Crystal; System; Theory; Remark; Infrared intensity (per cell, field normal to the surface) [km/mol]
amorphous SiO2 with a surface OH density of 4.1 nm⁻²; "band of the bend of OH bonded to Si (the highest in wavenumber of 3 such; one mode per cell) at the reacting site before the step O-H* + Hf(NEtMe)4 → O-Hf(NEtMe)3* + HNEtMe, 1.5 nm² per periodic cell"; GGA-PBEsol; "not checked against measurements; one small patch, and a learned potential made the glass"; 21